Within r²SCAN+rVV10, the reaction Ta-N + HF → Ta-F + H-N of one molecule with one Ta-N bond in amorphous Ta3N5 (at one 2.11 Å bond picked for a low transition state, with the attacked Ta bonded to 7 N, and the leaving N to 3 Ta at angles of 91° and 138° to the bond, in the product) (remark: a learned potential made the glass; other bonds change too; the molecule splits at another bond first; the attacked bond doesn't fully break) is found to have a q_Bader(attacked Ta) of 2.59 e, a q_Bader(leaving N) of -1.49 e, a partial charge (Bader) on the molecule's F of -0.77 e and a Bader charge of the transferred hydrogen of 0.46 e.
Within r²SCAN+rVV10, the reaction Ta-O + NH3 → Ta-NH2 + H-O of one molecule with one Ta-O bond in amorphous Ta2O5 network (at one 2.02 Å bond picked as typical, with the attacked Ta bonded to 6 O, and the leaving O to 2 Ta at an angle of 167° to the bond, before the molecule comes) (remark: a learned potential made the glass) is found to have a q_Bader(attacked Ta) of 2.99 e and a q_Bader(leaving O) of -1.13 e.